crystal  space group  system  method  lowest zone-center optical phonon frequency (negative if imaginary) [1/cm]
tetragonal Sc-Ir-Au compound Sc4IrAu  P4/mmm  on the lattice of Ti4IrAu  PBEsol  81.58
rhombohedral MgBiO3 (magnesium bismuth oxide)  R-3  -1% biaxial strain in the (10-10) plane  PBEsol  97.10
trigonal CdZnS2 (cadmium zinc sulfide)  P3m1  -  PBEsol  52.05
ZrNH  F-43m  -  SevenNet-0 (machine-learned potential)  281.8